Simulation summary

According to r2SCAN, an O atom (bonded to 2 In and 1 Ga; 3.90 Å from the defect) (the higher in coupling of 2 such) at interstitial H (charge -1; as H on metal; nearest metals Ga at 1.5 Å, In at 3.0 Å, Ga at 3.2 Å, Ga at 3.4 Å and Ga at 3.5 Å) in amorphous InGaZnO4 with a low mass density of 4.75 g cm⁻³ (remark: such values missed their lab check; a learned potential made the glass; usually not the lowest form at this charge) has a ¹⁷O quadrupole coupling C_Q (eQV_zz/h) of 3.38 MHz and an EFG tensor asymmetry of 0.50.